CCSD(T)//ωB97X-D3(BJ) predicts that the gas-phase dissociative ionization e⁻ + Cu(vtms) → Cu⁺ + SiMe3(vinyl) + 2 e⁻ (vtms: vinyltrimethylsilane) (remark: not checked against measurements) has a thermochemical threshold energy at 0 K of 8.28 eV.

r2SCAN-D4//ωB97X-D3(BJ) gives the gas-phase ion-pair formation e⁻ + YCl2Br → YClBr⁺ + Cl⁻ + e⁻ (remark: not checked against measurements) a thermochemical threshold energy at 0 K of 8.25 eV.

B2GP-PLYP-D3(BJ)//ωB97X-D3(BJ) gives dissociative ionization of gas-phase HNSi by electron impact to give SiN⁺ + H + 2e⁻ (parent molecule: iminosilylene) (remark: not checked against measurements) a thermochemical threshold energy at 0 K of 15.37 eV.

r2SCAN-D4//ωB97X-D3(BJ) gives dissociative electron attachment to gas-phase MoCl2Br2 yielding MoCl2Br⁻ + Br (remark: not checked against measurements) a thermochemical threshold energy at 0 K of 0.71 eV.

ωB97M-V//ωB97X-D3(BJ) gives the gas-phase dissociative ionization e⁻ + RhF2Cl → RhF2 + Cl⁺ + 2 e⁻ (remark: not checked against measurements) a thermochemical threshold energy at 0 K of 14.84 eV.

ωB97M-V//ωB97X-D3(BJ) predicts that the gas-phase dissociative ionization e⁻ + COBr2 → COBr⁺ + Br + 2 e⁻ (remark: not checked against measurements) has a thermochemical threshold energy at 0 K of 10.61 eV.

B2GP-PLYP-D3(BJ)//ωB97X-D3(BJ) gives the WOCl4⁻ + AsH3 channel of dissociative attachment to WOCl4(AsH3) in the gas phase (remark: not checked against measurements) a thermochemical threshold energy at 0 K of -2.99 eV.

PBE0-D3(BJ)//ωB97X-D3(BJ) predicts that dissociative electron attachment to gas-phase Sn(OH)4 forming OH⁻ and Sn(OH)3 (remark: not checked against measurements) has a thermochemical threshold energy at 0 K of 2.02 eV.

PBE0-D3(BJ)//ωB97X-D3(BJ) predicts that the gas-phase dissociative ionization e⁻ + SbOBr2 → SbBr2⁺ + O + 2 e⁻ (remark: not checked against measurements) has a thermochemical threshold energy at 0 K of 10.99 eV.

r2SCAN-D4//ωB97X-D3(BJ) gives the W(C6H6)(CO)⁻ + CO channel of dissociative attachment to W(C6H6)(CO)2 in the gas phase (remark: not checked against measurements; a ground state's spin is unsure) a thermochemical threshold energy at 0 K of 1.64 eV.

ωB97M-V//ωB97X-D3(BJ) predicts that the gas-phase dissociative ionization e⁻ + GeCl(OH)2 → Ge(OH)2 + Cl⁺ + 2 e⁻ (remark: not checked against measurements) has a thermochemical threshold energy at 0 K of 14.78 eV.

r2SCAN-D4//ωB97X-D3(BJ) predicts that the dissociative (e,2e) reaction of gas-phase ZrCl3I leading to neutral ZrCl3 and the I⁺ ion (remark: not checked against measurements; includes a large, rough spin-orbit shift) has a thermochemical threshold energy at 0 K of 13.82 eV.

CCSD(T)//ωB97X-D3(BJ) gives the gas-phase dissociative electron attachment e⁻ + TeMe(NHMe) → TeMe⁻ + NHMe (remark: not checked against measurements) a thermochemical threshold energy at 0 K of 0.30 eV.

PBE0-D3(BJ)//ωB97X-D3(BJ) predicts that the gas-phase dissociative ionization e⁻ + CH2=NH → H2CN⁺ (rearranged) + H + 2 e⁻ (parent molecule: methanimine) has a thermochemical threshold energy at 0 K of 11.17 eV.

ωB97M-V//ωB97X-D3(BJ) gives the IrCl3⁻ + NH2 channel of dissociative attachment to IrCl3(NH2) in the gas phase (remark: not checked against measurements; a ground state's spin is unsure) a thermochemical threshold energy at 0 K of -1.02 eV.

PBE0-D3(BJ)//ωB97X-D3(BJ) gives the gas-phase dissociative electron attachment e⁻ + Ni(CO)2(N2) → Ni(CO)(N2)⁻ + CO (remark: not checked against measurements; the double hybrid and the other functionals disagree) a thermochemical threshold energy at 0 K of 0.82 eV.